## α-GaN, Na_i center, net charge +1 per defect, number density 1 x 10^20/cm^3, scattering by free charge carriers excluded
r2SCAN + T-matrix and Boltzmann transport results
remark: this method missed its lab check on dopants that give free carriers; the defect's scattering is probably a little low
average rate of phonon scattering by defects at 1 THz from bond-stiffness changes alone: 0.031 ns⁻¹
average rate of phonon scattering by defects at 1.5 THz from bond-stiffness changes alone: 0.16 ns⁻¹
average rate of phonon scattering by defects at 2 THz from bond-stiffness changes alone: 0.53 ns⁻¹
average rate of phonon scattering by defects at 3 THz from bond-stiffness changes alone: 3.4 ns⁻¹
average rate of phonon scattering by defects at 4 THz from bond-stiffness changes alone: 43 ns⁻¹
average rate of phonon scattering by defects at 6 THz from bond-stiffness changes alone: 84 ns⁻¹